1. Ba3Zr2S7 (Cmcm): r2SCAN+rVV10 bulk modulus B 60 GPa
2. Sr₂CoNbO₆ (Fm3̄m): r2SCAN+U bulk modulus B 188 GPa
3. B2 rhodium aluminide (Pm3̄m): r²SCAN bulk modulus B 216 GPa
4. Li₃Y₄AgSe₂S₆ (R3̄m): r²SCAN bulk modulus B 53 GPa